First-principles data

formula, symmetry, functional, result
Ti4Zn2In5, P2/m, r2SCAN, absorptive part of the interband relative permittivity at 0.5 eV 52; absorptive part of the interband relative permittivity at 0.75 eV 41; absorptive part of the interband relative permittivity at 1 eV 38; absorptive part of the interband relative permittivity at 1.25 eV 31; absorptive part of the interband relative permittivity at 1.5 eV 26; absorptive part of the interband relative permittivity at 2 eV 19
BaNiAl6, P4/mmm, r2SCAN, absorptive part ε2 of the interband dielectric function averaged from 800 to 2500 nm 31
tetragonal Cu₂AlBS₄, "I-4, No. 82", HSE06, theoretical direct band gap 3.00 eV; bandgap calculated with spin–orbit coupling (SOC) 2.99 eV
orthorhombic La₂CoRhGe₄, "Amm2, No. 38", r2SCAN, formation energy -0.79 eV/atom